Simulation summary

Li₂HgBr₄ in Fd3̄m, No. 227 was studied in r²SCAN+rVV10, where its density equals 4.94 g cm⁻³, its energy relative to competing phases equals 21 meV atom⁻¹ and its energy of cohesion equals 2.62 eV/atom.
Within r2SCAN, HfRe₂ in P6₃/mmc, No. 194 is found to have a density of 17.83 g cm⁻³, an energy relative to competing phases of -127 meV atom⁻¹, an energy of cohesion of 7.59 eV/atom and an electronic DOS g(EF) of 0.67 per eV per atom.
SrTaOF₅ in Pmmn, No. 59 was studied in r2SCAN, where its density equals 5.94 g cm⁻³, its energy relative to competing phases equals 23 meV atom⁻¹ and its energy of cohesion equals 5.87 eV/atom.
Within r²SCAN+rVV10, GaGeSi₄Se in P3̄m1, No. 164 is found to have a density of 3.64 g cm⁻³, an energy relative to competing phases of 2 meV atom⁻¹ and an energy of cohesion of 4.34 eV/atom.
Within r2SCAN, cubic Lu₂Ge₂O₇ is found to have a density of 8.53 g cm⁻³, an energy relative to competing phases of -41 meV atom⁻¹ and an energy of cohesion of 6.14 eV/atom.
Sr₂BeSb₂ in Ibam, No. 72 was studied in r²SCAN+rVV10, where its density equals 4.77 g cm⁻³, its energy relative to competing phases equals 4 meV atom⁻¹ and its energy of cohesion equals 3.59 eV/atom.
Ba₂Sc₈Mg₇Zr₁₆C₁₉ in P3̄m1, No. 164 was studied in r2SCAN, where its density equals 4.50 g cm⁻³, its energy relative to competing phases equals 4 meV atom⁻¹, its energy of cohesion equals 6.20 eV/atom and its electronic DOS g(EF) equals 0.33 per eV per atom.
ordered K₀.₅Na₀.₅InF₃ in Pc, No. 7 was studied in r²SCAN+rVV10, where its density equals 4.34 g cm⁻³, its energy relative to competing phases equals 33 meV atom⁻¹ and its energy of cohesion equals 4.02 eV/atom.